First-principles data

SnSi2C3 in P3m1 | PBE | C13: 58.69 GPa | C33: 430.3 GPa | C44: 112.2 GPa